DFT results

Task: estimate the HSE06 result for the iron–vacancy complex (Fe_Ga–V_Ga) in GaN (lowest-energy configuration for each charge state) (remark: the spin is unsure; it may have changed its form; not checked against measurements).
Answer: (0/-1) charge transition level above the VBM at -2% biaxial strain in the (001) plane 1.337 eV

Task: estimate the HSE06 result for the chlorine–magnesium complex (Cl_O–Mg_Zr) in monoclinic ZrO2 [P2_1/c] (lowest-energy configuration for each charge state) (remark: the supercell may bias an open shell's anisotropy; unreliable, as a carrier is only weakly bound; it may have changed its form; not checked against measurements).
Answer: (-1/-2) charge transition level above the VBM at -2% biaxial strain in the (001) plane 5.423 eV